Calculated properties

ordered TiFeRhIn0.5Al0.5 [#115] | r²SCAN | mean imaginary dielectric constant ε₂ due to interband transitions at wavelengths of 800 to 2500 nm 36
barium germanide Ba2Ge3 [#44] | r²SCAN | mean imaginary dielectric constant ε₂ due to interband transitions at wavelengths of 800 to 2500 nm 6.8
LaCoAl6 [P4/mmm] | r²SCAN | mean imaginary dielectric constant ε₂ due to interband transitions at wavelengths of 800 to 2500 nm 32
Nb-Sn-Bi compound Nb12Sn3Bi [#47] | r²SCAN | mean imaginary dielectric constant ε₂ due to interband transitions at wavelengths of 800 to 2500 nm 44
Pd-Pt-Zn compound PdPt15Zn4 [#123] | r²SCAN | mean imaginary dielectric constant ε₂ due to interband transitions at wavelengths of 800 to 2500 nm 60
V-Fe-Al compound VFe6Al [#123] | r²SCAN | mean imaginary dielectric constant ε₂ due to interband transitions at wavelengths of 800 to 2500 nm 43
Sb2Br9 [#164] | r2SCAN+rVV10 | mean imaginary dielectric constant ε₂ due to interband transitions at wavelengths of 800 to 2500 nm 2.5
Ba-Al compound Ba7Al13 [#164] | r²SCAN | mean imaginary dielectric constant ε₂ due to interband transitions at wavelengths of 800 to 2500 nm 39
Ta-Mn-Ga compound Ta6MnGa2 [#189] | r²SCAN | mean imaginary dielectric constant ε₂ due to interband transitions at wavelengths of 800 to 2500 nm 34
vanadium copper silicide VCuSi2 [#129] | r²SCAN | mean imaginary dielectric constant ε₂ due to interband transitions at wavelengths of 800 to 2500 nm 25
Y-Ni-Rh compound Y2NiRh3 [#166] | r²SCAN | mean imaginary dielectric constant ε₂ due to interband transitions at wavelengths of 800 to 2500 nm 56
ScRhPtGa [I-4m2] | r²SCAN | mean imaginary dielectric constant ε₂ due to interband transitions at wavelengths of 800 to 2500 nm 18